rVV10 predicts that C3Cl3N3 [C2/c] (remark: doubtful) has a hole conductivity effective mass (directional harmonic mean) of 1.627 m_e.

TASK predicts that Al7P6Sb [Cm] (at 0.5 GPa) has a hole conductivity effective mass (directional harmonic mean) of 0.364 m_e.

r2SCAN+D3(BJ) predicts that C2H6Mg [P2_1/c] has a hole conductivity effective mass (directional harmonic mean) of 2.158 m_e.

GGA-PBEsol gives Be3MgSeTe3 [R3m] a hole conductivity effective mass (directional harmonic mean) of 0.362 m_e, a shear modulus (VRH average) of 28.86 GPa, an E_Hill of 73.92 GPa, a c11 of 102.3 GPa and a c12 of 33.98 GPa.

GGA-PBEsol gives RuFeP4 [P2/m] (+1% biaxial strain in the (001) plane) (remark: doubtful: the gap is so narrow that the bands may be inverted) a hole conductivity effective mass (directional harmonic mean) of 0.603 m_e.

AM05 predicts that HfSi5N8 [F-43m] has a hole conductivity effective mass (directional harmonic mean) of 1.349 m_e.

rVV10 gives CO2-III a hole conductivity effective mass (directional harmonic mean) of 2.691 m_e.

rev-vdW-DF2 predicts that WSBr4 [P-1] (remark: doubtful) has a hole conductivity effective mass (directional harmonic mean) of 1.541 m_e.

GGA-PBEsol predicts that Pb5Ge3O8 [I4mm] has a hole conductivity effective mass (directional harmonic mean) of 1.375 m_e and a median of the optical transition energies of 4.524 eV.

MGGAC gives AlB5N5P [P-6m2] a hole conductivity effective mass (directional harmonic mean) of 0.581 m_e.

r2SCAN+D3(BJ)-ATM gives Al2Ga3InN6 [C222] a hole conductivity effective mass (directional harmonic mean) of 0.475 m_e.

r²SCAN predicts that SnMg2Si2O8 [C2/m] (on the lattice of Mg2SnGe2O8) (remark: doubtful) has a hole conductivity effective mass (directional harmonic mean) of 2.685 m_e.

HSE gives MgSr2H6 [P-3m1] (+2% uniaxial strain along [11-20]) (remark: doubtful) a hole conductivity effective mass (directional harmonic mean) of 0.515 m_e.

GGA-PBEsol gives alpha-Al4SiC4 (at 4.5 GPa) a hole conductivity effective mass (directional harmonic mean) of 1.097 m_e.

r²SCAN predicts that Al2ZnO4 spinel (+1.5% shear strain between [001] and [110]) (remark: doubtful) has a hole conductivity effective mass (directional harmonic mean) of 0.985 m_e.

TASK predicts that TiSHI [R3m] has a hole conductivity effective mass (directional harmonic mean) of 1.079 m_e and a median of the optical transition energies of 4.064 eV.

GGA-PBEsol gives ordered Mg0.2Zn0.8Se0.4Te0.6 [R3m] (-1% uniaxial strain along [11-20]) a hole conductivity effective mass (directional harmonic mean) of 0.230 m_e, a total energy per atom referenced to zero strain of 0.570 meV per atom and a uniaxial stress σ (positive in tension) of -0.626 GPa.

LDA gives PbRb2F2I4 [I4/mmm] a hole conductivity effective mass (directional harmonic mean) of 0.820 m_e.

r²SCAN predicts that ordered In0.1Ga0.1Al0.8As0.4P0.6 [Pm] (+0.75% biaxial strain in the (001) plane) has a hole conductivity effective mass (directional harmonic mean) of 0.301 m_e, a total energy per atom referenced to zero strain of 1.411 meV per atom and a mean in-plane stress σ_∥ (positive = tensile) of 1.365 GPa.

GGA-PBEsol predicts that stillwellite-type CaBPO5 has a hole conductivity effective mass (directional harmonic mean) of 1.359 m_e.

LDA gives C10H8N2S [P-1] a hole conductivity effective mass (directional harmonic mean) of 3.384 m_e.

PBEsol+D3(BJ) gives Si3CO8 [C2] (remark: doubtful) a hole conductivity effective mass (directional harmonic mean) of 5.415 m_e.

GGA-PBEsol predicts that Sr2TeSeV4O16 [C2/m] (+0.5% uniaxial strain along [100]) (remark: doubtful) has a hole conductivity effective mass (directional harmonic mean) of 3.025 m_e.

LDA gives C7H5Bi [Pc] a hole conductivity effective mass (directional harmonic mean) of 0.572 m_e.

TM gives Sb4TeSe3Br4 [P3m1] a hole conductivity effective mass (directional harmonic mean) of 0.858 m_e.

HSE06+D3 predicts that α-WCl6 (+4.5% shear strain between [1-100] and [11-20]) (remark: doubtful) has a hole conductivity effective mass (directional harmonic mean) of 3.454 m_e.

rMS-RPBEl predicts that Mg3Ba2Sb2O2 [I4/mmm] has a hole conductivity effective mass (directional harmonic mean) of 0.363 m_e.

mBJ gives PbGeSi4N8 [I-4] a hole conductivity effective mass (directional harmonic mean) of 1.696 m_e.

GGA-PBEsol gives ordered Cs0.5Na0.5O4Br0.5Cl0.5 [R3m] (remark: doubtful) a hole conductivity effective mass (directional harmonic mean) of 5.838 m_e.

LAK predicts that Nb6Ti7Li2O30 [P3] (-4.5% uniaxial strain along [1-100]) (remark: doubtful) has a hole conductivity effective mass (directional harmonic mean) of 2.683 m_e.

vdW-DF-cx gives 3R-MoSe2 (-1% uniaxial strain along [0001]) a hole conductivity effective mass (directional harmonic mean) of 0.949 m_e. Measurements on MoSe2 (phase not stated) find a hole mass of 0.75 m_e (monolayer, spin-resolved, heavier of two spin-split valence bands).

LDA predicts that InSbSSe2 [P3m1] has a hole conductivity effective mass (directional harmonic mean) of 0.477 m_e and a median of the optical transition energies of 2.882 eV.